Calculated properties

r²SCAN run on tetragonal lithium zinc thiophosphate (space group I-4, tetragonal) finished: magnetic moment per atom = 0.0 μB/atom
r²SCAN run on hexagonal BCo3Ni3P2 (space group P-62m, hexagonal) finished: magnetic moment per atom = 0.2 μB/atom
r²SCAN run on orthorhombic B3CoTa3 (space group Cmcm, orthorhombic) finished: magnetic moment per atom = 0.0 μB/atom
PBE+U run on rhombohedral F6MnNi (space group R-3, rhombohedral) finished: magnetic moment per atom = 0.6 μB/atom; vs experimental value: saturation moment per atom = 0.569 μB (LiSbF6 type, 4.2 K, magnetization vs 1/H)